With r²SCAN, we obtain for rhombohedral Li$_2$In$_3$Sn$_3$ (R$\bar{3}$m) a total magnetic moment per atom of 0.00 Bohr magnetons per atom.
With r2SCANh, we obtain for Re4Os2Ir (Cmcm) a D$_{calc}$ of 21.95 g/cc and a signed distance to the hull of all other phases (positive above) of 12 meV per atom.